DFT results

compound	symmetry	system	method	remark	result
FeNb₄P (001) surface	P4/mcc	terminated by a half-occupied layer of FeP over 4 Nb	r²SCAN	-	surface energy per unit area 2.3 J/m^2
Ba5Ta4O15	P-3m1	neutral Ta vacancy, site 2c at 0 0 0.31, Ta-rich	r²SCAN	-	ΔEf without atomic relaxation 19.03 eV; change in net magnetic moment 1 μ_B
wurtzite gallium nitride	-	interstitial palladium (Pdᵢ) diffusion, charge state +2, unpaired electrons: 2	r²SCAN	If the spin changes on the way, to 0 unpaired electrons, the barrier in r2SCAN could be as low as 0.41 eV; If the spin changes on the way, to 0 unpaired electrons, the barrier in HSE06 could be as low as 0.44 eV; this method missed its lab check	barrier height for (0 0 1) in-plane migration 0.62 eV
brownmillerite dicalcium aluminate	-	point defect Pr_Ca	r2SCAN with HSE06 band edges	4f levels left out	E(−/2−) - E_VBM 5.20 eV; E_CBM - E(−/2−) 0.10 eV
zinc blende ZnTe	-	Cl_Te-Cl_Te pair	r²SCAN	-	metastable E(2+/+) - E_VBM 1.23 eV
Al₄BaSe₇	Pc	-	r2SCAN+rVV10	-	E above hull 14 meV per atom; cohesion energy 4.30 eV per atom; D_calc 4.22 g cm⁻³
laurionite-type barium hydroxide iodide	-	point defect N_O	DD-RSH-CAM	-	E(3+/2+) - E_VBM 0.20 eV; E_CBM - E(3+/2+) 6.41 eV; E(2+/+) - E_VBM 1.55 eV; E_CBM - E(2+/+) 5.06 eV; E(+/0) - E_VBM 2.51 eV; E_CBM - E(+/0) 4.10 eV
rutile GeO2	P42/mnm	Si on Ge's site	HSE06	shallow levels aren't counted	stable charge state for all Fermi levels in the gap 0 e